Simulation summary

Sm2Mo2C3 (C2/m) by r²SCAN → average volume of samarium atoms by Bader partitioning 18.0 Å³, average volume of molybdenum atoms by Bader partitioning 16.2 Å³, average volume of carbon atoms by Bader partitioning 13.6 Å³
Ru2SmB2 (#70) by r²SCAN → DOS at EF 0.34 per eV per atom
AlRh6Cr5 (#71) by r²SCAN → EFG tensor eigenvalue Vzz for Al 0.66 ×10²¹ V/m², quadrupole asymmetry parameter for aluminum 0.17, abs(CQ) for Al 2.34 MHz, highest Al NQR frequency 0.698 MHz
Co3MoTi4 (#123) by r²SCAN → imaginary part of the interband dielectric function at 0.5 eV 61, imaginary part of the interband dielectric function at 0.75 eV 42, imaginary part of the interband dielectric function at 1 eV 27, imaginary part of the interband dielectric function at 1.25 eV 26, imaginary part of the interband dielectric function at 1.5 eV 27, imaginary part of the interband dielectric function at 2 eV 23